First-principles data

Formula, Space group, Case, Theory, Remark, Result
α-quartz SiO2, P3221, "Al on Si's site next to a vacancy of O, charge 0, spin 1/2, about C1 symmetry, nucleus: O with 1 Si at 1.60 Å and 1 Al at 1.68 Å, 3.35 Å from the atom with the most spin", DD-PBE0 on HSE06 geometries, this charge is never the stable one, isotropic part of the ¹⁷O hyperfine tensor -23.0 MHz; b(¹⁷O) in A∥ = a + 2b -4.71 MHz; nuclear quadrupole coupling constant of ¹⁷O -3.82 MHz; local spin population from Voronoi analysis 0.031 electrons
monoclinic hafnium oxide, #14, "ruthenium-on-hafnium substitution, charge -1, spin 1/2, about C1 symmetry, nucleus: O with 3 Hf at 2.12 to 2.24 Å and 1 Ru at 2.18 Å, 2.18 Å from the atom with the most spin", HSE06, -, isotropic part of the ¹⁷O hyperfine tensor -10.2 MHz; b(¹⁷O) in A∥ = a + 2b -3.78 MHz; nuclear quadrupole coupling constant of ¹⁷O -2.08 MHz; η_Q 0.40; local spin population from Voronoi analysis 0.019 electrons; PAW-sphere s spin population of the atom 0.001 electrons
sapphire (alumina), -, "gallium-on-aluminum substitution, charge -1, spin 1/2, about C3 symmetry, nucleus: O with 3 Al at 1.80 to 1.91 Å and 1 Ga at 2.00 Å, 2.0 Å from the atom with the most spin, mean of 3 alike", DD-PBE0 on HSE06 geometries, this charge is never the stable one, isotropic part of the ¹⁷O hyperfine tensor -171 MHz; b(¹⁷O) in A∥ = a + 2b -16.7 MHz; nuclear quadrupole coupling constant of ¹⁷O 1.98 MHz; local spin population from Voronoi analysis 0.110 electrons